First-principles data

Ca2BiI (R-3m), interstitial H; the study of a defect (r2SCAN+rVV10, against HSE06's band edges); defect formation energy E_f (E_F at midgap, most favorable chemical potentials): 1.05 eV
CdClLiTe (I212121, orthorhombic), sulfur on the chlorine site (S(Cl)); the study of a defect (r2SCAN+rVV10, against HSE06's band edges, with one trapped carrier's self-interaction removed); defect formation energy E_f (E_F at midgap, most favorable chemical potentials): -0.23 eV
ZnBe3Te4 (Pmn21), Sb on Te's site; the study of a defect (r2SCAN+rVV10, against HSE06's band edges, with one trapped carrier's self-interaction removed); defect formation energy E_f (E_F at midgap, most favorable chemical potentials): 0.22 eV
CdMgS4Zn2 (P-4m2, tetragonal), nitrogen on the sulfur site (N(S)); the study of a defect (r2SCAN, against HSE06's band edges, with one trapped carrier's self-interaction removed); defect formation energy E_f (E_F at midgap, most favorable chemical potentials): 2.16 eV
I4Nb2SeTe3 (P1, triclinic), hydrogen interstitial (H(i)); the study of a defect (r2SCAN+rVV10, against HSE06's band edges); defect formation energy E_f (E_F at midgap, most favorable chemical potentials): 1.81 eV; defect formation energy of interstitial hydrogen in the +1 charge state for E_F at the top of the valence band: 1.21 eV
CuLuS2 (Pnma, orthorhombic), phosphorus on the sulfur site (P(S)); the study of a defect (r2SCAN, against HSE06's band edges); defect formation energy E_f (E_F at midgap, most favorable chemical potentials): 0.95 eV
chalcopyrite CuInS2 (I-42d), interstitial H; the study of a defect (r2SCAN, against HSE06's band edges); defect formation energy E_f (E_F at midgap, most favorable chemical potentials): 1.44 eV
BCuLi2S5Sn (C2221, orthorhombic), nickel on the copper site (Ni(Cu)); the study of a defect (r2SCAN, against HSE06's band edges); defect formation energy E_f (E_F at midgap, most favorable chemical potentials): 0.37 eV
Zn3TeS2 (Cc), interstitial H; the study of a defect (r2SCAN, against HSE06's band edges); defect formation energy E_f (E_F at midgap, most favorable chemical potentials): 1.99 eV
Cu2GaAlO4 (P2/c), N on O's site; the study of a defect (r2SCAN, against HSE06's band edges, with one trapped carrier's self-interaction removed); defect formation energy E_f (E_F at midgap, most favorable chemical potentials): 2.99 eV
CaB5C2N2H3 (Cmc21, orthorhombic), beryllium on the boron site (Be(B)); the study of a defect (r2SCAN, against HSE06's band edges); defect formation energy E_f (E_F at midgap, most favorable chemical potentials): 0.69 eV
Ba3SrC6 (P1), N on C's site; the study of a defect (r2SCAN+rVV10, against HSE06's band edges); defect formation energy E_f (E_F at midgap, most favorable chemical potentials): -0.21 eV
LaNaSe2 (C2/m, monoclinic), arsenic on the selenium site (As(Se)); the study of a defect (r2SCAN+rVV10, against HSE06's band edges, with one trapped carrier's self-interaction removed); defect formation energy E_f (E_F at midgap, most favorable chemical potentials): 0.29 eV
La10O10Se4Te (P-3m1, trigonal), arsenic on the selenium site (As(Se)); the study of a defect (r2SCAN, against HSE06's band edges); defect formation energy E_f (E_F at midgap, most favorable chemical potentials): -0.18 eV
Cs2PdTe2 (Immm), interstitial H; the study of a defect (r2SCAN+rVV10, against HSE06's band edges, with one trapped carrier's self-interaction removed); defect formation energy E_f (E_F at midgap, most favorable chemical potentials): 1.60 eV
CaIn2P2 (R-3m, rhombohedral), hydrogen interstitial (H(i)); the study of a defect (r2SCAN, against HSE06's band edges); defect formation energy E_f (E_F at midgap, most favorable chemical potentials): 1.73 eV
CdGeIn2N4 (I-42m, tetragonal), silicon on the indium site (Si(In)); the study of a defect (r2SCAN+rVV10, against HSE06's band edges); defect formation energy E_f (E_F at midgap, most favorable chemical potentials): -0.54 eV
Cu2InAlSe3S (P1), Ni on Cu's site; the study of a defect (r2SCAN, against HSE06's band edges); defect formation energy E_f (E_F at midgap, most favorable chemical potentials): 0.47 eV
PdSSe (P21/c, monoclinic), hydrogen interstitial (H(i)); the study of a defect (r2SCAN+rVV10, against HSE06's band edges); defect formation energy E_f (E_F at midgap, most favorable chemical potentials): 1.34 eV
Li2TaNbO4 (Pmma), Li vacancy; the study of a defect (r2SCAN+rVV10, against HSE06's band edges); defect formation energy E_f (E_F at midgap, most favorable chemical potentials): -0.35 eV
BSb (P63mc), interstitial H; the study of a defect (r2SCAN, against HSE06's band edges); defect formation energy E_f (E_F at midgap, most favorable chemical potentials): 1.98 eV
Be2CdMgS4 (Pc, monoclinic), phosphorus on the sulfur site (P(S)); the study of a defect (r2SCAN, against HSE06's band edges, with one trapped carrier's self-interaction removed); defect formation energy E_f (E_F at midgap, most favorable chemical potentials): 1.01 eV
O9Sc4Sr3 (R3, rhombohedral), magnesium on the scandium site (Mg(Sc)); the study of a defect (r2SCAN, against HSE06's band edges, with one trapped carrier's self-interaction removed); defect formation energy E_f (E_F at midgap, most favorable chemical potentials): -0.61 eV
Mg3Te4Zn (Pmn21, orthorhombic), antimony on the tellurium site (Sb(Te)); the study of a defect (r2SCAN, against HSE06's band edges); defect formation energy E_f (E_F at midgap, most favorable chemical potentials): 0.86 eV